Calculated properties

formula  space group  system  method  remark  result
Cu2CdSiS3Se  Cm  -  r²SCAN+D3(BJ)-ATM  -  CBM effective mass 0.19 m₀
Ti2Sn  P63/mmc  Lu substituting for Ti (11-fold site), 1 in 24  DFT-r2SCAN  -  N(E) within ~0.4 eV of EF 0.815 states/eV per atom
Sr2FeNiO6  Fm-3m  copper-on-iron substitution, 1 out of 4  DFT-PBEsol  doubtful  substitutional energy 3.6 eV
Ni2AlSi2Ge  P21  -  HSEsol+SOC  -  calculated bandgap energy 0.0 eV